DFT results

1. gold at the sigma-3 (110) CSL twist boundary of body-centred cubic Mo, one impurity atom per 0.84 nm²: DFT (r2SCAN) (remark: not checked against measurements) free surface segregation energy E_seg (bulk Mo substitutional reference, as-cleaved solute site, exothermic negative) -1.72 eV